When SnTi3 in Pm-3m is calculated with DFT-LDA, the DOS within ~0.2 eV of EF is 1.440 states/eV per atom.
We ran SCAN on Ca2Rh3Zn in R-3m and found that its DOS within ~0.2 eV of EF is 0.845 states/eV per atom.
We ran HSE on Ag2Nb in P6/mmm ([0001], [1-100] shear strain component = +1.12%) and found that its DOS within ~0.2 eV of EF is 0.208 states/eV per atom, its avg. Fermi velocity vF is 6.545 10⁵ m/s, its strain-induced change in total energy is 0.278 meV per atom and its shear component of the stress tensor is 0.452 GPa.
We ran r2SCAN-L on MoAs2 in C2/m (+2% biaxial strain in the (010) plane) and found that its DOS within ~0.2 eV of EF is 0.376 states/eV per atom.
We ran LAK on hexagonal Mn3Ge (under uniaxial strain of +1.5% in the [0001] direction) and found that its DOS within ~0.2 eV of EF is 0.678 states/eV per atom, its spin polarisation of the electronic states near the Fermi level is -41.73 % and its max. atomic spin moment ms is 3.652 μ_B. As measured, unstrained Mn3Ge (D0_19, P63/mmc) has an ordered moment of 2.4 μB (for Mn, 77 K, composition Mn3.4Ge).
When Cu2CdO3 in Cmmm is calculated with GGA-PBEsol, the DOS within ~0.2 eV of EF is 0.316 states/eV per atom.
We ran vdW-DF-C09 on PtAg2Ti in P4/mmm and found that its DOS within ~0.2 eV of EF is 1.028 states/eV per atom, its avg. Fermi velocity vF is 2.974 10⁵ m/s, its spin polarisation of the electronic states near the Fermi level is 31.90 % and its max. atomic spin moment ms is 0.789 μ_B.
We ran GGA-PBEsol on FeMn3Nb4 in Pmmm (-1.6% biaxial strain parallel to (010)) and found that its DOS within ~0.2 eV of EF is 0.637 states/eV per atom, its spin polarisation of the electronic states near the Fermi level is 42.05 %, its max. atomic spin moment ms is 0.803 μ_B, its strain-induced change in total energy is 8.055 meV per atom and its average in-plane stress (tensile positive) is -5.821 GPa.
When SnCoPd2 in F-43m is calculated with GGA-PBEsol, the DOS within ~0.2 eV of EF is 1.232 states/eV per atom, the avg. Fermi velocity vF is 2.587 10⁵ m/s, the spin polarisation of the electronic states near the Fermi level is -64.64 % and the max. atomic spin moment ms is 1.264 μ_B.
We ran rSCAN on AlMn4Ti in F-43m (-1.5% biaxial strain parallel to (111)) and found that its DOS within ~0.2 eV of EF is 1.186 states/eV per atom, its strain-induced change in total energy is 6.016 meV per atom and its average in-plane stress (tensile positive) is -5.431 GPa.
When Mo2Sr2CP2 in C2/m is calculated with MGGAC, the DOS within ~0.2 eV of EF is 0.635 states/eV per atom.
When Ni2ZrSc3 in P4/mmm (in the Sc3ZrPd2 lattice) is calculated with HSE, the DOS within ~0.2 eV of EF is 0.741 states/eV per atom.
When HgNbI4 in C2/m is calculated with vdW-DF-cx (remark: doubtful: it relaxed to a cell whose proportions differ from the given one's by over 8%), the DOS within ~0.2 eV of EF is 0.599 states/eV per atom.
We ran rMS-RPBEl on Sc2FeVO6 in R3 and found that its DOS within ~0.2 eV of EF is 0.996 states/eV per atom, its spin polarisation of the electronic states near the Fermi level is 18.39 % and its max. atomic spin moment ms is 3.882 μ_B.
When Ag7Cu in Fmmm is calculated with r²SCAN, the DOS within ~0.2 eV of EF is 0.262 states/eV per atom, the arithmetic mean of the Voigt and Reuss shear moduli is 28.74 GPa, the Young's modulus E in the Hill approximation is 79.19 GPa, the polycrystalline Poisson's ratio ν (Hill average) is 0.378, the vL (polycrystal) is 3.782 km s⁻¹ and the S-wave velocity of the polycrystalline material is 1.676 km s⁻¹.
We ran GGA-PBEsol on TiRu3CN3 in P3m1 (on the lattice of TiNb3CN3) and found that its DOS within ~0.2 eV of EF is 0.803 states/eV per atom.
We ran r2SCAN+rVV10 on TiAlMo5 in Fmm2 and found that its DOS within ~0.2 eV of EF is 0.667 states/eV per atom.
We ran OFR2 on TiPtTe4 in P2/m and found that its DOS within ~0.2 eV of EF is 0.559 states/eV per atom.
When NiPdGe2 in P21/m (pressurized to 6 GPa) is calculated with HSE, the DOS within ~0.2 eV of EF is 0.256 states/eV per atom.
When HfNbPtS6 in P3m1 (-3% biaxial strain in the (0001) plane) is calculated with HSE06+D3(BJ), the DOS within ~0.2 eV of EF is 0.170 states/eV per atom.
When PbNb5 in Cmmm ([001], [100] shear strain component = +1.2%) is calculated with GGA-PBEsol, the DOS within ~0.2 eV of EF is 0.849 states/eV per atom, the strain-induced change in total energy is 0.681 meV per atom and the shear component of the stress tensor is 0.986 GPa.
When Ru3WCu2Ti2 in P4mm is calculated with r²SCAN, the DOS within ~0.2 eV of EF is 0.622 states/eV per atom, the arithmetic mean of the Voigt and Reuss shear moduli is 93.45 GPa, the Young's modulus E in the Hill approximation is 244.8 GPa, the elastic stiffness constant C11 is 289.3 GPa, the elastic stiffness constant C12 is 151.6 GPa and the elastic stiffness constant C13 is 180.8 GPa.
When NbTi3N in Pm-3m (in the Hf3NbN lattice) is calculated with revTPSS, the DOS within ~0.2 eV of EF is 0.710 states/eV per atom.
When AgPdHf in I4mm (under uniaxial strain of +0.5% in the [110] direction) is calculated with optPBE-vdW, the DOS within ~0.2 eV of EF is 0.395 states/eV per atom, the avg. Fermi velocity vF is 5.166 10⁵ m/s, the strain-induced change in total energy is 0.274 meV per atom and the σ_uniaxial (tensile > 0) is 1.052 GPa.